DFT results

formula  symmetry  theory  result
RbLi2AsSe4  I-42m  r²SCAN with spin–orbit coupling  r²SCAN energy gap with spin-orbit interaction 1.26 eV
Y4N3S  P63/mmc  r²SCAN  electronic density of states at the Fermi level N(EF) 0.16 per eV per atom